Computed values

hydroxylated anatase TiO2(001), with 4.7 terminal OH per nm², surface Ti atom (bonded to 5 O, and to O of the adsorbate; 1.6 Å below the adsorbate-free surface's top heavy atom) beside intact adsorbed H2O2, coverage 0.78 per nm² by HSE06 ΔSCF on r²SCAN+rVV10 geometries (remark: the real surface's full reconstruction is left out; its calibration, in a metal, may not carry over; less sure for a transition metal in a compound) -> Ti 2p3/2 core ionization energy (relative to the vacuum level of the surface with no adsorbate, calibrated using one experimental peak) 463.78 eV
transition state for the gas-phase ligand-exchange reaction WO2Cl2 + SiH(CH3)3 → WH(O)2Cl + SiCl(CH3)3, reaction path with spin multiplicity 1 by ωB97X-D3(BJ) -> forming Si–Cl bond length 2.49 angstrom, Mayer bond order of the forming Si-Cl bond 0.49